Calculated properties

aqueous conversion of [Cd(C3H2O4)(OH)(H2O)3]⁻ (distorted trigonal bipyramidal, singlet, ligand bound by 1 carboxyl O) to [Cd(C3H2O4)(OH)(H2O)]⁻ (tetrahedral, singlet, ligand bound by 2 carboxyl O), balanced by liquid water; ligand, in any protonation state: malonate; PBE0-D3(BJ)/SMD//B3LYP-D4 with no outer waters (remark: not checked against measurements); standard Gibbs energy change (ΔG°, 25 °C): -17.5 kJ/mol